First-principles data

compound, symmetry, method, remark, formation energy [eV/atom]
ZrNbSrBaO₆, "Pmmm, no. 47", SevenNet-0 (machine-learned potential), -, -3.00
CSiO4, F-43m, PW91, -, -1.64
NaSn3, Pm-3m, PET-MAD-S 1.6 (machine-learned potential), -, -0.07
CdGe₂Te₃, "P3̄m1, no. 164", rSCAN, doubtful: it includes the strain energy of another functional's geometry, -0.12